With PBEsol+SOC + Landauer transport, we obtain for the Σ35 (513)[11-2] symmetric tilt grain boundary in CsCl-type IrAl (remark: the same calculation in r2SCAN missed its lab check on pure metals' clean boundaries; may not be converged) a resistance-area product of 8.08 fΩ m², a mean electron reflectivity of 71.4 % and an area-normalized Landauer conductance of 0.08838 ×10¹⁵ S/m².
Calculations on CHCH2CH2C on Ru(0001) with r2SCAN+rVV10//rev-vdW-DF2 (remark: the same calculation in rev-vdW-DF2 missed its lab check) yield a ΔE_f [CH4(g)/H2(g) reference] of 2.88 eV.
With PBEsol, we obtain for the band of the twist of SiH2 bonded to Cl and Si (one mode per cell) at the reacting site after the step SiH2Cl2(g) → SiH2Cl* + Cl* (at an adatom and the nearest rest atom (bare Si and bare Si)) on clean Si(111)-2×2 with adatoms (1.5 nm² cell) (remark: not checked against measurements; the product may have lower forms; rough, from few k-points) an IR band intensity per simulation cell (sum over both field directions parallel to the surface) of 11 km/mol.
With r2SCAN on r2SCAN+rVV10 geometries, we obtain for a surface Cu atom (bonded to 9 Cu, and to S of the adsorbate; level with the adsorbate-free surface's top heavy atom) beside intact adsorbed SO2 on clean Cu(111) (coverage 1.14 per nm²) a Bader charge on Cu in the ground state of 0.04 e and a Bader charge of Cu with the core hole (hole charge included) of 0.53 e.
With HSE06-D3(BJ)//r2SCAN+rVV10, we obtain for the reaction O-H* + Ru(EtCp)(dmpd) → O-Ru(EtCp)* + Hdmpd (first ligand exchange; dmpd = 2,4-dimethylpentadienyl) on α-cristobalite SiO2(101) with single silanols (one OH per surface Si) at 4.9 per nm² (1.63 nm² cell) (remark: not checked against measurements) an E_ads before reaction (negative = bound) of -1.08 eV, a reaction energy ΔE, separated reactants → separated products of 1.37 eV, an energy of the separated products relative to the separated reactants, at the best site found of 0.96 eV, an energy of reaction from isolated reactants to adsorbed products, before any product desorbs of -0.45 eV and a desorption energy of the volatile product of 1.82 eV.
Calculations on the step from cyclo[C(CHCH2)CHCHCHCH]* and O* (initial state) to cyclo[C(CHCH)CHCHCHCH]* and OH* (final state) on the Co(0001) facet with rev-vdW-DF2 (remark: not checked against measurements) yield a reaction energy at infinite separation of the adsorbed species of 0.29 eV.
With r2SCAN+rVV10//rev-vdW-DF2, we obtain for CHC adsorbed on Rh(211) (1.07 nm² cell) (remark: the slab's lower magnetic state isn't used) an E_form per adsorbate (mean, 0.9 nm⁻², reference states CH4(g), H2(g)) of 1.59 eV, an E_form per adsorbate (mean, 2.8 nm⁻², reference states CH4(g), H2(g)) of 1.65 eV, an E_form per adsorbate (mean, 3.7 nm⁻², reference states CH4(g), H2(g)) of 1.85 eV, an E_form per adsorbate (mean, 4.7 nm⁻², reference states CH4(g), H2(g)) of 2.06 eV, an E_form per adsorbate (mean, 5.6 nm⁻², reference states CH4(g), H2(g)) of 2.20 eV and an E_form per adsorbate (mean, 6.6 nm⁻², reference states CH4(g), H2(g)) of 2.37 eV.
Calculations on a Ga atom (bonded to 4 O at 1.83 to 1.87 Å) in amorphous multicomponent oxide with In, Ga and Zn cations in a mole ratio of 1:3:2 (defect-free, quenched sample 1) with HSE06 on r2SCAN geometries (remark: such values missed their lab check; a learned potential made the glass) yield a ⁷¹Ga NMR quadrupolar coupling parameter C_Q of 27.1 MHz.
Calculations on the reaction Ti(CH3CH(CH3)O)4(g) + 5 AlH3(N(CH3)3)(g) → TiAl(s) + 4 AlH2(CH3CH(CH3)O)(g) + 5 N(CH3)3(g) + 7/2 H2(g) with r2SCAN+rVV10//rev-vdW-DF2 (remark: this method missed its lab check, putting depositions too far uphill) yield a reaction energy without zero-point or thermal corrections of 4.49 eV, a free energy change of the reaction at 200 °C, 1 bar of each gas of -0.42 eV, a free energy change of the reaction at 300 °C, 1 bar of each gas of -1.35 eV and a free energy change of the reaction at 400 °C, 1 bar of each gas of -2.28 eV.
With r2SCAN + Boltzmann transport with a constant mean free path, we obtain for orthorhombic niobium hemicarbide (Pnma) (r2SCAN structure, axes b < c < a) (remark: this method missed its lab check) an ordinary Hall coefficient for B ∥ a and ω_cτ ≪ 1 at 295 K (R_H < 0 for electrons) of -12.5 ×10⁻¹⁰ m³/C, an initial slope dρ_H/dB of the ordinary Hall resistivity for B ∥ b at 295 K (negative if electron-like) of -23.3 ×10⁻¹⁰ m³/C, a low-field ordinary Hall coeff. (295 K, B ∥ c, n-type negative) of -11.0 ×10⁻¹⁰ m³/C and an orientationally averaged weak-field ordinary Hall coefficient at 295 K of -15.6 ×10⁻¹⁰ m³/C.
With ωB97M-V//ωB97X-D3(BJ), we obtain for the breakup of the free negative ion SnH3(SiH3)⁻ into SnH2(SiH3) and H⁻ fragments (remark: not checked against measurements; the ion is at best metastable) a dissociation energy (T = 0 K) of 2.32 eV.
Calculations on the reaction Al(CH3CH(CH2)CH3)3* → Al(CH3CH(CH2)CH3)2* + CH3CH(CH2)CH3* on Al-terminated RuAl(100) with RPBE//rev-vdW-DF2 (remark: the reactant is unbound in this method, so this means little) yield a reaction barrier measured from the adsorbed reactant of 0.20 eV.